Relaxed structures from a DFT study of interstitial C near the interface of Al2O3 on 4H-SiC(0001)

They can include metastable forms and reference structures, such as a clean host or a free molecule. Learned potentials proposed many of the starting structures, and made any amorphous part.

A periodic cell (Al50C76H4O81Si75, charge -3, net moment 1 μB), relaxed in r2SCAN:
286
Lattice="11.0974 0 0 -0.4268 11.0892 0 0.2194 0.2714 24.2736" pbc="T T T"
C 8.158 0.799 0.121
C 4.26 4.415 0.131
C 6.47 6.681 0.242
C 0.433 8.214 0.185
C 5.605 9.637 0.228
C 2.603 10.406 0.241
C 0.004 0.138 0.306
C 5.175 1.501 0.331
C 2.137 2.338 0.339
C 10.313 3.095 0.288
C 7.311 3.736 0.281
C 3.405 7.33 0.295
C 8.655 8.929 0.291
C 1.253 5.237 0.412
C 9.438 5.989 0.454
Si 6.493 0.281 0.81
Si 3.447 1.023 0.838
Si 8.598 2.511 0.811
Si 5.59 3.247 0.824
Si 4.781 6.113 0.794
Si 6.882 8.408 0.82
Si 0.894 9.932 0.809
Si 0.423 1.85 0.948
Si 7.714 5.45 0.907
Si 1.63 6.992 0.901
Si 3.922 9.327 0.892
Si 8.972 10.696 0.879
Si 2.618 4.032 0.953
Si 9.896 7.712 0.974
Si 10.668 4.739 1.083
C 6.446 0.288 2.747
C 4.729 6.191 2.732
C 6.887 8.43 2.748
C 3.433 1.053 2.763
C 0.458 1.804 2.835
C 8.577 2.508 2.763
C 5.577 3.258 2.758
C 2.592 4.017 2.831
C 7.711 5.467 2.812
C 1.722 6.966 2.799
C 9.864 7.705 2.849
C 3.874 9.155 2.768
C 0.87 9.929 2.754
C 8.985 10.664 2.792
C 10.691 4.741 2.921
Si 1.734 0.553 3.4
Si 9.839 1.294 3.423
Si 6.864 2.019 3.372
Si 3.881 2.769 3.404
Si 8.971 4.224 3.448
Si 6.003 4.971 3.404
Si 3.026 5.74 3.411
Si 8.143 7.196 3.417
Si 5.172 7.922 3.364
Si 2.15 8.696 3.396
Si 10.274 9.442 3.414
Si 7.287 10.155 3.397
Si 4.306 10.908 3.377
Si 0.889 3.51 3.47
Si 0.03 6.476 3.475
C 1.738 0.546 5.307
C 9.843 1.293 5.327
C 6.856 2.022 5.293
C 3.876 2.766 5.311
C 8.983 4.237 5.343
C 6.001 4.983 5.309
C 3.023 5.733 5.315
C 8.139 7.201 5.32
C 5.156 7.933 5.284
C 2.164 8.683 5.303
C 10.275 9.431 5.316
C 7.284 10.152 5.303
C 4.297 10.895 5.285
C 0.892 3.507 5.353
C 0.034 6.468 5.356
Si 6.431 0.294 5.914
Si 3.444 1.038 5.918
Si 0.46 1.774 5.94
Si 8.553 2.514 5.944
Si 5.585 3.258 5.926
Si 2.602 4.002 5.942
Si 7.707 5.476 5.942
Si 4.73 6.217 5.934
Si 1.744 6.959 5.948
Si 9.845 7.706 5.942
Si 6.856 8.431 5.931
Si 3.876 9.169 5.915
Si 0.886 9.912 5.931
Si 8.989 10.654 5.932
Si 10.698 4.736 5.957
C 6.424 0.291 7.806
C 3.447 1.038 7.808
C 0.462 1.77 7.828
C 8.549 2.515 7.837
C 5.589 3.265 7.819
C 2.6 3.999 7.833
C 10.698 4.732 7.842
C 7.714 5.481 7.83
C 4.73 6.217 7.83
C 1.744 6.947 7.838
C 9.845 7.702 7.822
C 6.853 8.431 7.824
C 3.874 9.169 7.817
C 0.889 9.899 7.82
C 8.989 10.652 7.82
Si 5.157 1.536 8.432
Si 10.265 2.997 8.449
Si 2.593 10.404 8.45
Si 10.706 11.127 8.447
Si 8.122 0.782 8.45
Si 2.174 2.271 8.45
Si 7.286 3.771 8.482
Si 4.309 4.489 8.462
Si 1.312 5.22 8.473
Si 9.42 5.982 8.463
Si 6.439 6.706 8.475
Si 3.449 7.447 8.466
Si 0.456 8.173 8.462
Si 8.559 8.927 8.459
Si 5.578 9.659 8.47
C 8.105 0.774 10.342
C 5.155 1.545 10.299
C 10.254 2.982 10.328
C 9.434 5.996 10.333
C 8.557 8.933 10.336
C 2.593 10.41 10.346
C 10.712 11.11 10.333
C 2.179 2.274 10.355
C 7.292 3.789 10.405
C 4.306 4.482 10.36
C 1.306 5.201 10.381
C 6.443 6.702 10.361
C 3.441 7.444 10.364
C 0.465 8.157 10.354
C 5.571 9.655 10.38
Si 3.467 1.047 10.944
Si 0.459 1.758 10.911
Si 8.538 2.495 10.915
Si 8.982 10.65 10.937
Si 6.39 0.3 10.986
Si 5.585 3.251 10.98
Si 2.602 3.994 10.969
Si 10.663 4.721 10.964
Si 4.742 6.216 10.966
Si 1.737 6.918 10.983
Si 9.841 7.716 10.983
Si 6.858 8.421 11.023
Si 3.864 9.169 10.98
Si 0.896 9.874 10.963
Si 7.761 5.54 11.06
H 0.488 1.724 12.385
O 10.529 4.652 12.544
H 4.707 6.191 12.458
O 6.189 0.391 12.616
O 3.582 1.106 12.602
O 8.432 2.412 12.565
O 5.541 3.138 12.64
O 2.722 3.998 12.642
O 1.835 6.874 12.639
O 9.745 7.887 12.629
O 6.904 8.295 12.618
O 3.759 9.271 12.624
O 0.902 9.678 12.601
O 9.066 10.728 12.567
O 7.967 5.725 12.68
Al 4.272 10.878 13.545
Al 8.088 7.425 13.609
Al 6.878 2.304 13.73
Al 3.812 2.773 13.654
Al 9.325 4.102 13.713
Al 2.045 8.498 13.692
Al 10.193 9.397 13.744
Al 9.57 1.035 13.785
Al 2.579 5.435 13.948
O 10.32 2.619 14.167
O 10.543 11.126 14.39
O 7.695 3.751 14.548
O 7.952 0.998 14.597
O 4.995 1.762 14.617
O 8.716 8.865 14.648
O 2.737 10.195 14.591
O 2.104 1.817 14.702
O 3.893 4.338 14.748
O 2.934 7.099 14.713
O 0.498 8.686 14.764
Al 1.173 11.149 14.831
O 1.239 4.63 14.916
Al 0.727 2.887 15.038
O 9.723 5.219 15.088
O 5.23 10.343 15.083
O 7.568 6.798 15.259
Al 7.784 5.09 15.769
Al 6.689 11.147 15.799
Al 0.113 5.573 15.947
Al 3.912 9.605 16.077
Al 4.708 1.413 16.323
Al 8.133 8.356 16.292
Al 4.432 4.393 16.441
Al 2.946 7.195 16.489
O 0.711 10.713 16.548
O 11.149 2.449 16.636
O 1.067 6.889 16.645
Al 0.457 8.632 16.606
O 6.213 4.293 16.674
O 6.366 1.35 16.831
O 4.603 8.031 16.788
O 2.371 8.898 16.826
O 7.421 9.999 16.889
O 3.537 11.093 17.022
O 9.778 8.488 17.101
O 3.984 2.799 17.154
O 3.269 5.559 17.24
O 8.709 5.043 17.34
Al 0.35 0.956 17.497
O 0.228 4.794 17.565
O 8.631 2.449 17.659
Al 6.945 2.834 17.675
Al 9.953 3.616 17.654
O 7.236 7.532 17.788
Al 2.002 10.465 17.879
O 1.917 1.101 18.341
Al 1.772 5.324 18.314
Al 5.422 7.833 18.402
O 10.275 0.232 18.516
Al 8.415 6.374 18.469
Al 3.188 2.251 18.648
O 0.665 9.028 18.586
Al 7.215 10.256 18.691
Al 9.987 8.872 18.915
O 5.582 9.607 18.991
O 2.205 3.69 19.087
Al 9.197 1.437 19.298
O 10.35 2.917 19.27
O 6.437 3.301 19.282
O 7.565 0.755 19.355
O 9.749 7.124 19.369
O 2.728 10.051 19.414
O 5.625 6.351 19.512
O 3.746 7.807 19.49
O 4.52 1.356 19.555
O 1.578 6.503 19.625
O 8.402 9.362 19.632
Al 2.034 8.351 19.689
Al 4.314 10.62 19.789
O 8.12 5.379 19.881
Al 0.764 3.201 20.033
Al 6.425 4.906 20.134
Al 5.512 2.471 20.673
Al 4.406 6.817 20.758
O 1.154 1.792 20.924
O 4.9 4.168 20.863
Al 9.342 6.24 20.962
O 9.583 1.023 21.131
O 10.441 9.649 21.131
O 0.675 4.462 21.189
Al 1.42 6.129 21.45
Al 8.593 9.268 21.444
Al 11.281 0.327 21.532
O 1.789 8.407 21.533
O 4.325 10.329 21.564
O 3.24 5.836 21.725
O 8.225 7.494 21.679
O 7.105 2.374 21.847
O 10.848 6.894 21.75
O 5.524 7.82 21.835
O 4.142 2.246 21.951
O 6.718 5.238 21.976
O 7.17 10.31 21.952
O 1.621 10.996 21.988
Al 2.519 1.594 22.054
O 9.331 4.633 22.11
Al 8.206 0.935 22.283
Al 3.942 4.194 22.382
Al 0.051 8.51 22.433
Al 2.771 9.779 22.435
Al 5.613 9.547 22.503
Al 7.737 3.95 22.596
Al 6.843 6.869 22.551
Al 10.954 4.187 22.765
O 11.069 0.728 23.215
O 2.171 2.962 23.168
O 9.351 9.192 23.17
O 1.115 5.437 23.285
H 5.37 1.763 23.513
C 3.686 8.391 23.497
H 9.727 6.273 23.641

A periodic cell (Al50C76H4O81Si75, charge -2), relaxed in r2SCAN:
286
Lattice="11.0974 0 0 -0.4268 11.0892 0 0.2194 0.2714 24.2736" pbc="T T T"
C 8.163 0.751 0.125
C 10.334 3.06 0.216
C 7.339 3.701 0.238
C 4.303 4.423 0.155
C 6.464 6.647 0.199
C 0.418 8.206 0.186
C 5.555 9.595 0.189
C 0.049 0.06 0.279
C 5.179 1.493 0.329
C 2.231 2.345 0.33
C 3.421 7.45 0.28
C 8.643 8.89 0.283
C 2.564 10.48 0.344
C 1.284 5.24 0.408
C 9.453 5.958 0.424
Si 6.469 0.218 0.798
Si 0.473 1.823 0.841
Si 8.613 2.479 0.79
Si 5.622 3.249 0.837
Si 4.74 6.172 0.772
Si 6.859 8.382 0.784
Si 7.718 5.43 0.875
Si 1.698 7.024 0.869
Si 3.9 9.158 0.886
Si 0.856 9.874 0.899
Si 8.986 10.655 0.858
Si 3.492 1.077 0.982
Si 2.653 4.053 0.964
Si 9.902 7.682 0.973
Si 10.699 4.724 1.053
C 6.461 0.272 2.733
C 8.603 2.492 2.733
C 4.737 6.194 2.728
C 6.893 8.415 2.722
C 3.469 1.051 2.832
C 0.494 1.78 2.758
C 5.603 3.25 2.756
C 2.619 4.009 2.832
C 7.725 5.453 2.782
C 1.734 6.951 2.793
C 9.874 7.686 2.842
C 3.875 9.177 2.779
C 0.903 9.905 2.792
C 9.018 10.647 2.765
C 10.709 4.719 2.888
Si 1.753 0.541 3.412
Si 9.872 1.281 3.389
Si 6.889 2.004 3.36
Si 3.911 2.779 3.431
Si 0.912 3.492 3.442
Si 8.988 4.214 3.424
Si 6.016 4.976 3.39
Si 3.04 5.742 3.41
Si 8.151 7.184 3.399
Si 5.176 7.924 3.357
Si 2.177 8.669 3.416
Si 10.29 9.418 3.42
Si 7.307 10.139 3.375
Si 4.335 10.887 3.404
Si 0.052 6.459 3.461
C 1.756 0.542 5.309
C 9.872 1.286 5.298
C 6.88 2.014 5.279
C 3.9 2.767 5.321
C 0.911 3.494 5.33
C 9.002 4.23 5.319
C 6.021 4.98 5.297
C 3.039 5.727 5.314
C 0.05 6.456 5.344
C 8.154 7.194 5.302
C 5.171 7.933 5.278
C 2.183 8.673 5.315
C 10.294 9.421 5.313
C 7.307 10.147 5.284
C 4.32 10.891 5.301
Si 6.456 0.29 5.911
Si 3.467 1.036 5.924
Si 0.479 1.771 5.937
Si 8.579 2.508 5.925
Si 5.612 3.257 5.921
Si 2.618 4 5.938
Si 10.716 4.726 5.943
Si 7.726 5.472 5.926
Si 4.748 6.215 5.925
Si 1.759 6.95 5.947
Si 9.861 7.694 5.931
Si 6.874 8.426 5.917
Si 3.894 9.165 5.924
Si 0.905 9.905 5.934
Si 9.01 10.65 5.919
C 6.446 0.292 7.8
C 3.465 1.04 7.812
C 0.483 1.772 7.826
C 8.575 2.513 7.819
C 5.613 3.265 7.813
C 2.616 3.998 7.829
C 10.719 4.729 7.832
C 7.738 5.482 7.813
C 4.748 6.219 7.82
C 1.759 6.945 7.836
C 9.865 7.702 7.811
C 6.872 8.431 7.81
C 3.89 9.17 7.823
C 0.909 9.901 7.822
C 9.008 10.654 7.808
Si 8.141 0.784 8.44
Si 5.178 1.536 8.429
Si 10.285 2.998 8.446
Si 4.328 4.492 8.447
Si 8.578 8.928 8.444
Si 10.724 11.129 8.442
Si 2.194 2.272 8.455
Si 7.315 3.773 8.461
Si 1.331 5.22 8.469
Si 9.442 5.982 8.452
Si 6.46 6.705 8.459
Si 3.466 7.446 8.462
Si 0.474 8.175 8.458
Si 5.598 9.658 8.46
Si 2.612 10.411 8.457
C 8.12 0.781 10.333
C 5.177 1.554 10.301
C 10.272 2.988 10.331
C 4.328 4.489 10.344
C 9.459 6.003 10.324
C 6.465 6.704 10.345
C 8.573 8.937 10.322
C 10.727 11.118 10.326
C 2.2 2.282 10.368
C 7.325 3.797 10.379
C 1.328 5.207 10.377
C 3.456 7.445 10.361
C 0.482 8.166 10.351
C 5.588 9.656 10.364
C 2.612 10.427 10.362
Si 0.476 1.762 10.916
Si 8.554 2.5 10.909
Si 5.623 3.269 10.931
Si 8.994 10.656 10.916
Si 6.406 0.296 10.982
Si 3.492 1.069 10.973
Si 2.625 4.007 10.965
Si 10.688 4.73 10.96
Si 7.787 5.545 11.043
Si 4.764 6.221 10.956
Si 1.75 6.926 10.98
Si 9.858 7.726 10.976
Si 6.873 8.424 11.002
Si 3.882 9.169 10.966
Si 0.909 9.885 10.962
H 0.503 1.715 12.391
H 4.737 6.195 12.446
O 10.575 4.685 12.544
O 9.059 10.74 12.548
O 6.181 0.351 12.607
O 3.639 1.167 12.646
O 8.432 2.42 12.563
O 5.611 3.209 12.602
O 2.776 4.031 12.646
O 1.819 6.888 12.64
O 9.749 7.905 12.626
O 6.904 8.293 12.599
O 3.774 9.264 12.612
O 0.894 9.697 12.602
O 7.996 5.723 12.667
Al 4.262 10.834 13.494
Al 4.022 2.932 13.582
Al 8.095 7.432 13.579
Al 9.379 4.14 13.714
Al 2.003 8.505 13.7
Al 10.14 9.446 13.722
Al 9.549 1.069 13.753
Al 6.91 2.379 13.77
Al 2.542 5.44 13.973
O 10.327 2.638 14.145
O 10.451 11.137 14.417
O 7.953 1.048 14.606
O 5.144 1.974 14.642
O 7.746 3.794 14.575
O 8.679 8.897 14.623
O 2.722 10.15 14.589
O 2.86 7.109 14.733
O 3.931 4.419 14.753
O 0.479 8.836 14.8
O 1.991 1.68 14.883
Al 1.068 11.042 14.879
O 1.256 4.573 14.987
Al 0.691 2.828 15.098
O 9.769 5.239 15.109
O 5.184 10.467 15.114
O 7.602 6.809 15.232
Al 7.897 5.134 15.761
Al 6.694 11.206 15.803
Al 0.145 5.524 16.039
Al 3.847 9.642 16.051
Al 4.763 1.457 16.278
Al 8.135 8.382 16.252
Al 4.436 4.45 16.459
Al 2.842 7.217 16.505
O 0.988 6.942 16.602
O 0.557 10.706 16.641
O 10.931 2.474 16.673
O 6.235 4.393 16.735
O 4.534 8.048 16.733
Al 0.374 8.656 16.663
O 6.42 1.425 16.893
O 2.319 8.954 16.888
O 7.433 10.063 16.889
O 3.478 11.174 16.951
O 9.702 8.489 17.125
O 4.055 2.829 17.161
O 3.228 5.579 17.277
O 8.809 5.058 17.355
Al 0.211 1 17.564
Al 6.841 2.987 17.749
O 0.346 4.778 17.701
O 7.246 7.504 17.689
Al 10.015 3.642 17.824
Al 1.962 10.605 17.788
O 8.519 2.666 18.119
Al 5.539 7.836 18.21
O 1.844 1.227 18.286
Al 1.905 5.205 18.503
Al 8.327 6.332 18.47
O 10.067 0.294 18.567
Al 3.318 2.149 18.637
O 0.516 8.891 18.616
Al 7.187 10.345 18.686
O 5.592 9.587 18.782
Al 9.872 8.79 18.956
O 2.391 3.587 19.232
O 5.384 6.412 19.274
O 4.584 1.095 19.441
O 10.574 2.778 19.359
O 6.085 3.362 19.367
O 9.676 7.034 19.386
O 2.469 10.222 19.386
Al 9.136 1.542 19.45
O 7.396 0.824 19.577
O 8.246 9.29 19.61
O 3.678 8.23 19.741
Al 1.881 8.477 19.712
Al 4.184 10.204 19.669
O 1.791 6.466 19.786
O 7.859 5.423 19.879
Al 6.103 5.007 20.139
Al 1.003 2.959 20.163
Al 5.934 1.892 20.408
Al 4.291 6.887 20.748
O 4.328 5.051 21.029
Al 9.316 6.197 20.953
O 10.217 9.656 21.039
O 1.461 1.442 21.06
O 9.564 1.116 21.241
O 0.777 4.327 21.221
O 1.454 8.99 21.419
Al 8.449 9.152 21.441
O 4.367 10.275 21.428
Al 11.113 0.277 21.469
O 4.504 2.404 21.631
Al 1.446 6.125 21.586
O 5.723 7.733 21.585
O 10.903 6.912 21.749
O 7.205 2.26 21.812
O 8.254 7.366 21.755
O 9.312 4.616 22.005
O 6.562 5.021 21.974
O 7.115 10.24 21.971
Al 2.979 1.534 22.093
O 3.07 6.963 22.136
Al 2.865 9.583 22.245
Al 8.165 0.813 22.377
Al 7.744 3.853 22.539
Al 4.23 4.051 22.492
Al 6.801 6.721 22.517
Al -0.052 8.611 22.46
Al 5.498 9.318 22.481
Al 10.911 4.215 22.729
O 2.649 2.911 23.141
C 3.602 8.11 23.132
O 9.299 9.155 23.147
O 2.661 11.143 23.097
O -0.055 11.29 23.128
O 1.206 5.314 23.266
H 5.362 1.745 23.51
H 9.733 6.287 23.611

A periodic cell (Al50C76H4O81Si75, charge -2), relaxed in r2SCAN:
286
Lattice="11.0974 0 0 -0.4268 11.0892 0 0.2194 0.2714 24.2736" pbc="T T T"
C 8.162 0.78 0.121
C 5.601 9.616 0.137
C 10.297 3.049 0.24
C 7.296 3.722 0.218
C 4.273 4.391 0.187
C 6.462 6.641 0.191
C 3.427 7.318 0.248
C 0.435 8.169 0.229
C 8.685 8.891 0.24
C 2.562 10.47 0.158
C 0.036 0.075 0.283
C 5.168 1.484 0.305
C 2.193 2.318 0.368
C 1.263 5.185 0.405
C 9.446 5.951 0.433
Si 6.872 8.389 0.736
Si 3.884 9.112 0.669
Si 6.47 0.219 0.783
Si 8.582 2.493 0.79
Si 5.593 3.231 0.834
Si 4.739 6.137 0.765
Si 1.717 6.965 0.833
Si 0.873 9.875 0.828
Si 8.983 10.66 0.838
Si 3.473 1.032 0.924
Si 0.441 1.817 0.881
Si 7.704 5.438 0.874
Si 2.629 4.021 1.005
Si 9.906 7.673 0.982
Si 10.68 4.706 1.063
C 6.455 0.262 2.716
C 8.582 2.491 2.732
C 4.74 6.168 2.722
C 6.897 8.408 2.688
C 3.864 9.151 2.665
C 0.905 9.899 2.742
C 9.009 10.639 2.748
C 3.457 1.02 2.788
C 0.477 1.776 2.78
C 5.593 3.23 2.752
C 7.717 5.442 2.781
C 1.733 6.922 2.772
C 9.868 7.676 2.842
C 2.607 3.989 2.855
C 10.698 4.708 2.896
Si 5.163 7.916 3.298
Si 4.321 10.848 3.347
Si 1.748 0.524 3.391
Si 9.854 1.273 3.384
Si 6.875 1.988 3.356
Si 3.903 2.747 3.415
Si 8.976 4.206 3.426
Si 6.009 4.958 3.388
Si 3.041 5.728 3.405
Si 8.141 7.176 3.389
Si 2.185 8.654 3.355
Si 10.292 9.413 3.392
Si 7.3 10.126 3.354
Si 0.898 3.482 3.456
Si 0.052 6.448 3.453
C 5.165 7.922 5.246
C 1.751 0.527 5.293
C 9.86 1.273 5.293
C 6.872 1.997 5.276
C 3.894 2.743 5.31
C 0.902 3.482 5.337
C 8.995 4.216 5.322
C 6.016 4.962 5.295
C 3.036 5.712 5.309
C 0.045 6.444 5.338
C 8.146 7.182 5.295
C 2.181 8.659 5.279
C 10.292 9.412 5.294
C 7.302 10.131 5.27
C 4.313 10.868 5.266
Si 6.445 0.269 5.893
Si 3.464 1.012 5.904
Si 0.473 1.754 5.926
Si 8.569 2.493 5.921
Si 5.605 3.238 5.913
Si 2.615 3.983 5.928
Si 10.709 4.715 5.94
Si 7.719 5.459 5.921
Si 4.745 6.205 5.908
Si 1.758 6.94 5.929
Si 9.856 7.684 5.917
Si 6.864 8.413 5.901
Si 3.889 9.148 5.896
Si 0.906 9.888 5.911
Si 9.004 10.635 5.906
C 6.439 0.272 7.794
C 3.463 1.021 7.8
C 0.478 1.755 7.818
C 8.568 2.497 7.819
C 5.608 3.247 7.808
C 2.615 3.982 7.821
C 10.714 4.716 7.829
C 7.733 5.469 7.81
C 4.747 6.207 7.813
C 1.758 6.933 7.825
C 9.86 7.69 7.804
C 6.866 8.416 7.805
C 3.886 9.154 7.808
C 0.907 9.884 7.808
C 9.002 10.639 7.801
Si 8.134 0.767 8.437
Si 5.174 1.518 8.422
Si 2.192 2.255 8.44
Si 10.281 2.982 8.438
Si 4.326 4.478 8.436
Si 9.437 5.97 8.443
Si 0.472 8.16 8.446
Si 8.572 8.914 8.437
Si 2.609 10.392 8.445
Si 10.72 11.112 8.429
Si 7.31 3.759 8.454
Si 1.329 5.207 8.454
Si 6.457 6.692 8.456
Si 3.463 7.434 8.451
Si 5.59 9.64 8.456
C 8.113 0.765 10.341
C 5.174 1.535 10.301
C 10.269 2.972 10.326
C 4.327 4.474 10.337
C 9.456 5.99 10.318
C 0.483 8.15 10.347
C 8.572 8.925 10.323
C 10.725 11.102 10.318
C 2.197 2.265 10.354
C 7.32 3.784 10.373
C 1.329 5.193 10.365
C 6.466 6.689 10.35
C 3.455 7.432 10.36
C 5.58 9.636 10.374
C 2.608 10.41 10.359
Si 0.475 1.746 10.905
Si 8.549 2.489 10.904
Si 5.62 3.253 10.925
Si 2.622 3.989 10.949
Si 10.69 4.717 10.945
Si 4.762 6.205 10.95
Si 8.996 10.645 10.916
Si 6.397 0.275 10.99
Si 3.485 1.053 10.964
Si 7.789 5.528 11.04
Si 1.752 6.908 10.973
Si 9.859 7.711 10.967
Si 6.875 8.408 11.007
Si 3.871 9.155 10.975
Si 0.905 9.87 10.954
H 0.51 1.695 12.38
H 4.728 6.177 12.442
O 10.586 4.677 12.53
O 6.166 0.316 12.619
O 3.623 1.153 12.64
O 8.419 2.438 12.564
O 5.609 3.19 12.6
O 2.768 4.01 12.63
O 1.844 6.869 12.64
O 9.762 7.894 12.623
O 6.925 8.276 12.608
O 3.729 9.258 12.637
O 0.889 9.681 12.601
O 9.087 10.74 12.553
O 8.018 5.691 12.674
Al 4.24 10.848 13.521
Al 4.01 2.916 13.566
Al 8.131 7.431 13.582
Al 9.35 4.149 13.671
Al 2.045 8.512 13.691
Al 10.188 9.449 13.703
Al 9.568 1.062 13.764
Al 6.909 2.387 13.772
Al 2.552 5.452 13.932
O 10.324 2.646 14.121
O 10.48 11.138 14.439
O 7.957 1.047 14.606
O 5.117 1.939 14.633
O 7.736 3.796 14.599
O 8.738 8.895 14.631
O 3.947 4.436 14.705
O 2.868 7.117 14.746
O 2.742 10.174 14.657
O 0.514 8.826 14.8
O 2.019 1.685 14.895
O 1.264 4.581 14.948
Al 1.093 11.049 14.934
Al 0.7 2.825 15.058
O 9.761 5.257 15.059
O 7.617 6.835 15.246
O 5.152 10.498 15.188
Al 7.916 5.157 15.766
Al 6.692 11.228 15.812
Al 0.141 5.536 15.974
Al 3.849 9.629 16.151
Al 4.727 1.39 16.268
Al 8.167 8.415 16.254
Al 4.433 4.437 16.405
Al 2.853 7.195 16.518
O 10.94 2.411 16.616
O 0.974 6.941 16.628
Al 0.395 8.674 16.639
O 0.609 10.671 16.679
O 6.219 4.394 16.756
O 4.546 7.995 16.808
O 6.388 1.433 16.888
O 7.434 10.064 16.876
O 3.974 2.818 17.042
O 2.344 8.915 16.962
O 9.737 8.521 17.186
O 3.525 11.116 17.158
O 8.873 5.126 17.339
O 3.225 5.55 17.258
Al 0.227 0.977 17.562
O 0.334 4.729 17.596
Al 10.016 3.611 17.736
O 7.282 7.501 17.719
Al 6.824 2.976 17.756
O 8.521 2.657 18.044
Al 1.909 10.453 18.047
O 1.827 1.16 18.348
Al 5.588 7.8 18.269
Al 1.854 5.171 18.415
Al 8.625 6.536 18.407
Al 3.23 2.216 18.523
O 9.665 11.246 18.543
O 0.647 9.099 18.703
O 5.524 9.583 18.741
Al 7.158 10.31 18.67
Al 9.907 9.143 19.046
O 10.607 2.659 19.203
O 2.318 3.592 19.176
O 4.661 1.46 19.295
Al 9.127 1.492 19.385
O 6.205 3.522 19.404
O 9.851 7.274 19.447
Al 4.416 10.774 19.439
O 7.398 0.815 19.478
O 5.322 6.476 19.498
O 8.164 9.27 19.611
O 2.712 10.423 19.648
O 1.576 6.342 19.715
O 8.114 5.574 19.797
Al 1.597 8.132 19.916
Al 6.434 5.195 19.98
Al 0.961 2.893 20.118
O 3.356 8.172 20.241
Al 5.845 2.12 20.523
O 10.156 9.78 20.89
O 1.451 1.427 21.019
Al 9.432 6.304 20.966
O 9.585 1.235 21.188
O 0.646 4.191 21.218
Al 4.255 6.995 21.223
O 4.697 10.736 21.193
O 3.378 5.281 21.418
Al 8.482 9.188 21.438
Al 2.992 9.749 21.411
Al 11.102 0.307 21.484
O 1.341 9.064 21.464
O 4.387 2.582 21.604
Al 1.582 5.803 21.567
O 5.86 8.043 21.577
O 7.172 2.364 21.803
O 6.428 5.17 21.803
O 11.031 6.843 21.758
O 8.307 7.396 21.783
O 9.236 4.685 22.027
O 7.272 10.389 21.977
Al 2.915 1.554 22.094
Al 8.226 0.954 22.373
Al 5.607 9.663 22.37
Al 7.632 3.993 22.523
Al 6.771 6.879 22.508
Al 3.946 4.098 22.599
Al 0.076 8.473 22.582
Al 10.814 4.17 22.745
O 3.854 8.971 22.719
O 2.691 11.108 22.914
C 3.582 7.529 23.006
O 0.335 0.432 23.134
O 9.428 9.171 23.105
O 2.561 2.889 23.178
O 1.184 5.197 23.27
H 5.365 1.747 23.485
H 9.72 6.271 23.619
